compound  symmetry  theory  V/N [Å³ per atom]
Zr2NiAl3  R-3m, No. 166  r2SCAN  16.6
Ho5BTe4  C2/m, No. 12  r2SCAN  26.8